First-principles data

Calculations on the gas-phase transition state of RhF6 + SiH3N(CH3)2 -> Rh(N(CH3)2)F5 + SiH3F (ligand exchange) (on the quartet potential energy surface) with ωB97X-D3(BJ) yield an interatomic distance R(Si-F) of the incipient bond of 1.64 angstrom and a Mayer bond order of the developing silicon–fluorine bond of 0.88.

With ωB97X-D3(BJ), we obtain for the gas-phase reaction SiF4 + CH3CH(CH3)OH → SiF3OCH(CH3)2 + HF a bond length r(Si–F) (reactant 1, reacting bond) of 1.57 angstrom, a Si-F Mayer BO (reacting bond, reactant 1) of 1.20, a Hirshfeld charge of Si in the first reactant of 0.69 e, a length of the reacting H–O bond in the second reactant of 0.96 angstrom and a Mayer's bond order for the reacting hydrogen-oxygen bond in the second-listed reactant of 0.98.

With ωB97X-D3(BJ), we obtain for the transition state of the gas-phase ligand exchange RuOF4 + SiCl4 → RuOClF3 + SiCl3F (singlet path) an interatomic distance R(Si-F) of the incipient bond of 2.15 angstrom and a Mayer bond order of the developing silicon–fluorine bond of 0.30.

Calculations on the intermediate in the aqueous cleavage of the Si-F bond of Si(OH)3-F by acid hydrolysis with H3O⁺ (4 further explicit waters, etchant at 1 mol/L, associative path; at this point: adduct) with B3LYP-D4/C-PCM yield a Si–F distance to the leaving group of 1.699 angstrom.

Calculations on the gas-phase ligand-exchange TS for ReF6 + SiH2Cl2 → ReClF5 + SiH2ClF (reaction path with 2S+1 = 2) with ωB97X-D3(BJ) yield an interatomic distance R(Si-F) of the incipient bond of 1.80 angstrom and a Mayer bond order of the developing silicon–fluorine bond of 0.59.